First-principles data

| compound | space group | case | theory | average volume per atom [Å^3/atom] |
|---|---|---|---|---|
| Sr2MgWO6 | I4/m | -2.4% biaxial strain in the (001) plane | SevenNet-0 (machine-learned potential) | 12.6 |
| HfZrVTe6 | P3m1 | under uniaxial strain of +4.5% in the [1-100] direction | PBE+D3(BJ) | 27.3 |